Calculated properties

[DFT (r2SCAN)] BePbZn6S8 (Cm), Be_{Zn} (q = 0) defect (site 3 of 6), 32-site supercell, all Δμ = 0 relative to the elemental phases: defect formation energy = -0.23 eV
[optB88-vdW] Pd6AuCu2Sn3 (Pmmm), Cu_{Sn} (q = 0) defect (next to 2 Au, 2 Cu and 8 Pd), 24-site supercell, all Δμ = 0 relative to the elemental phases (remark: doubtful: it includes the strain energy of another functional's geometry): defect formation energy = -0.50 eV